First-principles data

VPtSe3Te (Cm), +1% biaxial strain in the (100) plane by r2SCAN+D3(BJ) => longest Te–X distance (X = first-shell neighbor) 2.779 Å, (100) out-of-plane strain -1.486 %
Hf4ZrS8Te2 (C2/m), at 1.5 GPa by r2SCAN+D3(BJ) => longest Te–X distance (X = first-shell neighbor) 2.852 Å, ΔV/V_0 -5.710 %
Cd₅Hg₂STe₆ (Cm, #8), -1.2% (001) biaxial strain by HSE => longest Te–X distance (X = first-shell neighbor) 2.854 Å, (001) out-of-plane strain 1.423 %
RhSnTe (P2₁/c, #14), +1.5% (010) biaxial strain by HSE => longest Te–X distance (X = first-shell neighbor) 2.951 Å, (010) out-of-plane strain -0.750 %